First-principles data

Formula; Symmetry; Case; Functional; Result
CrNi3Zn2; P4/mmm; -; mBEEF; V/N 11.2 Å³/atom
Ba₂CdCu; R3m, No. 160; lattice parameters set to Ba₂AgCu values; HISS; computed band gap Eg 0.00 eV
Y₂O₂Se; I4/mmm, No. 139; -; DFT-r2SCAN; highest Gamma-point phonon wavenumber of the calculated cell 630.2 cm^-1
Ag₂GeSTe₂; Cmc2₁, No. 36; -; DFT-r2SCAN; "a-axis lattice constant 13.21 Å; unit-cell parameter b 7.401 Å; lattice parameter c 6.863 Å; density 5.698 g/cm³; average nearest-neighbor distance 2.471 Å"
RuTiCN; Amm2, No. 38; -; HISS; computed band gap Eg 0.00 eV
infinite-layer SrCuO₂; -; -; PET-OMAD-S (machine-learned potential); lowest zone-centre optic mode frequency (negative when imaginary) 142.1 cm^-1
ordered BeS₀.₅Se₀.₅; I-42d, No. 122; P = 12 GPa; DFT-r2SCAN; volume strain εV -10.46 %
MgZn₂S₃; I-4m2, No. 119; -; DFT-PBEsol; V/N 20.3 Å³/atom
K₂Pb₂S₃; C2/m, No. 12; -; LC-ωPBE; lowest zone-centre optic mode frequency (negative when imaginary) -57.95 cm^-1
GaAlN2; P4/nmm; at 8 GPa; rMGGAC; computed smallest valence-to-conduction band gap at the same k-point 4.278 eV
Al₂Ga₃BP₆; Pmm2, No. 25; -; GFN1-xTB (tight binding); "GH 41.86 GPa; E_VRH 106.8 GPa; isotropic Poisson ratio (VRH) 0.276; empirical-model Hv 6.321 GPa; aggregate compressional wave velocity VP 6.568 km/s; transverse wave speed cT in a polycrystalline solid 3.653 km/s"
TaNbSn; I4mm, No. 107; -; PBEsol+DMFT; computed band gap Eg 0.00 eV